Computed values

crystal  space group  system  functional  remark  result
polar Pca2₁ HfO2 with cation-site fractions of 12.5% La and 6.25% W  -  relaxed lattice parameters and positions (zero stress), one Hf26La4W2O64 SQS, no configurational averaging  HSE  not checked against measurements  a-axis lattice constant 5.351 angstrom; b-axis lattice constant 5.115 angstrom; c lattice parameter 5.139 angstrom
amorphous gallium-zinc oxide (1:5 Ga:Zn)  -  Zn atom (bonded to 3 O; to 4 O without the defect; 2.54 Å from the defect) at an O vacancy (charge +2; the missing O was bonded to 4 Zn; nearest metals Zn at 2.4 Å, Zn at 2.5 Å, Zn at 2.5 Å, Zn at 2.7 Å and Zn at 3.6 Å)  LAK on r2SCAN geometries  such values missed their lab check; a learned potential made the glass  zinc-67 quadrupolar coupling C_Q 57.2 MHz
YCo2B2  I4/mmm  (110) top surface, current in that plane and perpendicular to [1-10], single crystal with fully diffuse surfaces  r2SCAN + a Boltzmann size-effect model  not checked against measurements; its bulk resistivity comes from a calculation that missed its lab check  film resistivity ρ at t = 5 nm, T = 295 K 20.3 μΩ·cm; film resistivity ρ at t = 10 nm, T = 295 K 15.0 μΩ·cm; film resistivity ρ at t = 20 nm, T = 295 K 12.1 μΩ·cm
Cu (111), bare  -  trimethylaluminium adsorbed on a full inhibitor layer of butanethiol (bound by BuSH → C4H9S* + ½ H2; 6.1 per nm²), surface cell area 1.48 nm², p = 10 Pa  transition-state theory on r2SCAN+rVV10  not checked against measurements; with estimated vibrations  common logarithm of the fraction of sites occupied by the intact molecule at equilibrium at 250 °C, disregarding reactions -9.6
zinc blende AlN co-doped with 8.33% Ca and 4.17% V on the cation sites  -  relaxed lattice parameters and positions (zero stress), one Al42Ca4V2N48 SQS, no configurational averaging  r2SCAN+rVV10  -  Bader charge of Al (average) 2.49 e; Bader charge of V (average) 1.99 e; Bader charge of Ca (average) 1.41 e; Bader charge of N (average) -2.38 e
Si DB with three O nearest neighbours near the interface of SiO2/4H-SiC, polar faces  -  4.6 Å into the amorphous SiO2 from interface 1, the Si face, (0001), of 4H-SiC against SiO2, total charge 0, reaction: Si-H + HCl → Si-Cl + H2  RPBE  one path at one site in one model; not checked against measurements  energy barrier from the initial state to the transition state 1.35 eV
W  Im-3m  under a constant hydrostatic pressure of 4 GPa, in tension along [111], other stresses relaxed, stress and strain counted from the hydrostatic state  r²SCAN  -  ε_trans (⊥ load, ⊥ [1-10]) at ε_axial = +15% -3.9 %; ε_trans (⊥ load, ⊥ [1-10]) at ε_axial = +17.5% -4.4 %; ε_trans (⊥ load, ⊥ [1-10]) at ε_axial = +20% -4.9 %; ε_trans (⊥ load, ⊥ [1-10]) at ε_axial = +22.5% -5.4 %; ε_trans (⊥ load, ⊥ [1-10]) at ε_axial = +25% -5.9 %; ε_trans (⊥ load, ⊥ [1-10]) at ε_axial = +27.5% -6.5 %
alpha-alumina  R-3c, rhombohedral  interstitial Au atom  r2SCAN with HSE06 band edges  a lower state may be missing; the carriers may be the host's own; the guest may have taken a host atom's site; such peaks were too low in GaN  emission maximum assuming radiative electron capture by a center of charge +2 3.45 eV
K + Ru system (two neutral atoms in free space)  -  lowest state found, referenced to the free atoms  scalar-relativistic r2SCAN  not checked against measurements  potential energy of interaction with the atoms 0.25 Å apart 8844.6 eV; potential energy of interaction with the atoms 0.3 Å apart 5878.6 eV; potential energy of interaction with the atoms 0.35 Å apart 4044.1 eV; potential energy of interaction with the atoms 0.4 Å apart 2804.8 eV; potential energy of interaction with the atoms 0.45 Å apart 2012.4 eV; potential energy of interaction with the atoms 0.5 Å apart 1484.3 eV
CoSi growth on Co/Si-terminated CoSi(100) by thermal ALD with Co(iPr2DAD)2 as precursor and SiCl4 followed by H2 as co-reactants  -  doses: 10 Pa for 2 s then 100 Pa for 10 s then 100 Pa for 10 s, with 5 s purges, iPr-dad: 1,4-diisopropyl-1,4-diazabutadiene  a mean-field microkinetic model on optB88-vdW//rev-vdW-DF2 (worse than guessing on published processes)  this model missed its lab check; growth from the precursor alone may be false; the model has no sink for the precursor's carbon, so any that stays limits growth; no growth of CoSi, with solid Si3N4 favoured; that may be false, as this functional puts deposition too far uphill; not yet steady  net Co atom uptake per ALD cycle at 100 °C 0.040 atoms/nm²; net Si atom uptake per ALD cycle at 100 °C 0.00 atoms/nm²
gaseous Co(EtCp)2  -  name: bis(ethylcyclopentadienyl)cobalt  ωB97M-V//ωB97X-D3(BJ)  -  cobalt 3d content of the orbital vacated by vertical electron removal 54 %; carbon 2p content of the orbital vacated by vertical electron removal 45 %; r_rms of the orbital vacated on vertical ionisation 1.7 angstrom
reaction MoF6(g) + SiH2I2(g) → Mo(s) + SiF4(g) + 2 HF(g) + 2 I(g)  -  -  ωB97M(2) with measured sublimation enthalpies  the same calculation in ωB97M-V missed its lab check  heat of reaction at 298 K (ΔH) -2.00 eV
β-Si3N4(0001) terminated with 6.0 Cl/nm² and 6.0 NH/nm²  -  Mo(CO)6 adsorbed, surface cell area 1.50 nm², p = 10 Pa  transition-state theory on r2SCAN+rVV10  not checked against measurements  common logarithm of the fraction of sites occupied by the intact molecule at equilibrium at 250 °C, disregarding reactions -9.8
bare TiN(100)  -  full inhibitor layer of butyltrihydroxysilane (bound by Si(nBu)(OH)3 → SiC4H11O3* + ½ H2), 1.78 nm² cell, 5.6 molecules per nm²  RPBE//r2SCAN+rVV10  r2SCAN+rVV10 missed its lab check on layers' densities and losses; its electronic state is in doubt  average reaction energy per molecule -0.50 eV; reaction energy of re-inserting the least stable molecule into the layer 1.14 eV
SrTiO3-based perovskite alloy with 1 La on the Sr sublattice and 1 Al on the Ti sublattice per 4 formula units  -  most stable candidate in the search, -2% biaxially strained (111) layer with P1 symmetry  r2SCAN+rVV10  not checked against measurements; for one orientation of the dopants  computed band gap 2.4 eV
gas-phase ligand exchange Pt(acac)2 + AlCl3 → Pt(acac)Cl + Al(acac)Cl2  -  acac: acetylacetonate  ωB97M-V//ωB97X-D3(BJ)  not checked against measurements  activation enthalpy ΔH‡ at 298 K for the singlet pathway from isolated reactants 8.9 kJ/mol
amorphous InGaZnO4 (a-InGaZnO4)  -  O atom (bonded to 1 In, 2 Ga and 1 Zn; 3.63 Å from the defect) at an O vacancy (charge 0; the missing O was bonded to 1 In, 1 Ga and 2 Zn; nearest metals Ga at 1.8 Å, In at 2.3 Å, Zn at 2.5 Å, Zn at 2.5 Å and Zn at 3.2 Å)  r²SCAN  not checked against measurements; a learned potential made the glass; with the core hole its sign may differ  initial-state O 1s binding energy relative to the average for oxygen in the defect-free film 0.92 eV; O 1s BE shift (initial state only, same atom, defective minus pristine) 0.25 eV
the reaction RuO4* → RuO3* + O* on Al-terminated RuAl(100) precovered with 2.8 CH3CH(CH2)CH3 per nm²  -  1.07 nm² cell  rev-vdW-DF2  this method missed its lab check on clean surfaces' barriers; the surface itself rearranges; the layer rearranges into a higher form than its reference, and a lower one may exist; the barrier may be too high, as the path starts above the reactants' lowest state; no saddle, and the path may rise further  forward barrier on the proposed reaction coordinate, measured from the adsorbed reactant 0.69 eV
silicon (Si)  -  N-vacancy complex, N↑ − N↓ equivalent to 0 μB at q = +1 and 1 μB at q = 0  HISS  -  mass-weighted displacement ΔQ between charge states +1 and 0 3.93 amu^½ Å; peak atomic displacement for the +1/0 charge-state pair 0.39 angstrom
rutile TiO2 with 2 Sc for Ti and 1 W for Ti in 8 formula units  -  lowest arrangement found, stress-free, space group Imm2, the ideal rutile cell's axes a ≤ b, single domain at 0 K and fixed strain  GGA-PBEsol  the same calculation in r2SCAN+rVV10 missed its lab check; the cell is polar, so this may be a frozen ferroelectric's response; undoped rutile TiO2 comes out much too soft  mean static relative permittivity 86.0; static dielectric constant along a 64.5; b-axis static dielectric constant 64.5; c-axis static dielectric constant 129
single interstitial Ta atom in a-Ti37Al27C36  -  seeded in the largest open-volume sites and relaxed, site-averaged  RPBE on r2SCAN geometries  the same calculation in r2SCAN missed its lab check; a learned potential made the glass; single hops understate the barrier to diffusion  smallest single-jump activation barrier 1.63 eV; transition-state solution energy for the easiest hop, relative to bulk tantalum 1.68 eV
Si2Cl6 precursor or reactant on a dried a-SiO2 film surface with strained, exposed Si and 1.4 free OH/nm²  -  undissociated, 0.69 molecules/nm²  r2SCAN+rVV10  one small patch, and a learned potential made the glass; the surface is metastable, as it has a lower form; at best metastable, as a reacted form is lower in r2SCAN+rVV10  adsorbate charge state from Bader charge analysis (net charge, electron gain negative) 0.03 e; vacuum-level change caused by the adsorbate -0.01 eV
amorphous Ga2O3 (a-Ga2O3)  -  Ga atom (bonded to 5 O; 3.54 Å from the defect) at interstitial H (charge +1; as a hydroxyl; nearest metals Ga at 2.5 Å, Ga at 2.6 Å, Ga at 2.9 Å, Ga at 3.0 Å and Ga at 3.3 Å)  LAK on r2SCAN geometries  such values missed their lab check; a learned potential made the glass; the sign means little, as η is near 1  NQCC C_Q for Ga-71 -17.9 MHz
H-terminated Ge(001)-(2×1)  -  reaction H* + H* → H2(g) (recombinative desorption; both atoms leave one Ge atom) with both atoms from the first of two neighbouring top atoms that aren't dimerised (GeH-H and SnH-H), lateral cell area of 2.56 nm²  HSE06-D3(BJ)//r2SCAN+rVV10  not checked against measurements; includes a rearrangement after desorption  E_des (product) -0.15 eV